Q: What does r2SCAN shifted to the HSE06 gap + SOC give for Li<sub>2</sub>Ba<sub>2</sub>BiP [P-6m2]?
A: The refractive index at long wavelengths is 2.99, the electronic permittivity is 8.92, the refractive index at 589 nm is 3.65, the birefringence at long wavelengths is 0.208, the birefringence at 589 nm is 0.488 and the onset of direct absorption at 1 per μm is 1.13 eV.

Task: estimate the r2SCAN shifted to the HSE06 gap result for Na<sub>2</sub>HoWO<sub>4</sub>(PO<sub>4</sub>) [Ibca].
Answer: refractive index at long wavelengths 1.70, electronic permittivity 2.91, refractive index at 589 nm 1.73, birefringence at long wavelengths 0.040, birefringence at 589 nm 0.042 and Abbe number 48

Task: estimate the r2SCAN shifted to the HSE06 gap + SOC result for monoclinic Al2BiBO6 [C2/c].
Answer: refractive index at long wavelengths 1.95, electronic permittivity 3.81, refractive index at 589 nm 2.01, birefringence at long wavelengths 0.094, birefringence at 589 nm 0.099 and Abbe number 24

Task: estimate the r2SCAN+rVV10 shifted to the HSE06 gap result for AgAlP<sub>2</sub>Se<sub>6</sub> [C2].
Answer: refractive index at long wavelengths 2.80, electronic permittivity 7.83, refractive index at 589 nm 3.12, birefringence at long wavelengths 0.559, birefringence at 589 nm 0.804 and onset of direct absorption at 1 per μm 2.53 eV

Task: estimate the r2SCAN+U shifted to the HSE06 gap result for norrishite (K<sub>0.5</sub>Li<sub>0.5</sub>MnSi<sub>2</sub>O<sub>6</sub>).
Answer: refractive index at long wavelengths 1.69, electronic permittivity 2.85, refractive index at 589 nm 1.71, birefringence at long wavelengths 0.132, birefringence at 589 nm 0.148 and Abbe number 43
As measured, K0.5Li0.5MnSi2O6 (C2/m) has a refractive index of 1.636 (norrishite 1M, single crystal, at 589 nm, least principal value).

Task: estimate the r2SCAN+rVV10 shifted to the HSE06 gap result for ordered W<sub>0.5</sub>Mo<sub>0.5</sub>SeS [P3m1].
Answer: refractive index at long wavelengths 3.51, electronic permittivity 12.3, refractive index at 589 nm 4.39, birefringence at long wavelengths 0.751, birefringence at 589 nm 1.563 and onset of direct absorption at 1 per μm 1.83 eV

Task: estimate the r2SCAN shifted to the HSE06 gap + SOC result for Na<sub>2</sub>PbF<sub>4</sub> [Fd-3m].
Answer: refractive index at long wavelengths 1.60, electronic permittivity 2.55, refractive index at 589 nm 1.63, Abbe number 25, onset of direct absorption at 1 per μm 5.09 eV and theoretical onset above band gap 0.04 eV

Task: estimate the r2SCAN+rVV10 shifted to the HSE06 gap result for SmB6O8[B(OH)3](OH)5 [P-1].
Answer: refractive index at long wavelengths 1.57, electronic permittivity 2.47, refractive index at 589 nm 1.58, birefringence at long wavelengths 0.054, birefringence at 589 nm 0.055 and Abbe number 87

Q: What does r2SCAN shifted to the HSE06 gap give for monoclinic SnRhLi4O6 [C2]?
A: The refractive index at long wavelengths is 2.24, the electronic permittivity is 5.04, the refractive index at 589 nm is 2.76, the birefringence at long wavelengths is 0.436, the birefringence at 589 nm is 2.959 and the onset of direct absorption at 1 per μm is 1.87 eV.

Q: What does r2SCAN shifted to the HSE06 gap give for CsTe<sub>2</sub>O<sub>6</sub> [R-3m]?
A: The refractive index at long wavelengths is 2.33, the electronic permittivity is 5.41, the refractive index at 589 nm is 2.81, the birefringence at long wavelengths is 0.342, the birefringence at 589 nm is 0.024 and the onset of direct absorption at 1 per μm is 1.55 eV.

Q: What does r2SCAN shifted to the HSE06 gap give for ScNbCo2Bi2 [Pmn21]?
A: The refractive index at long wavelengths is 4.38, the electronic permittivity is 19.2, the refractive index at 589 nm is 6.58, the birefringence at long wavelengths is 0.043, the birefringence at 589 nm is 0.060 and the onset of direct absorption at 1 per μm is 1.59 eV.

Q: What does r2SCAN+rVV10 shifted to the HSE06 gap give for K3TlCe2S6 [C2/m]?
A: The refractive index at long wavelengths is 2.46, the electronic permittivity is 6.03, the refractive index at 589 nm is 2.67, the birefringence at long wavelengths is 0.448, the birefringence at 589 nm is 0.645 and the onset of direct absorption at 1 per μm is 1.44 eV.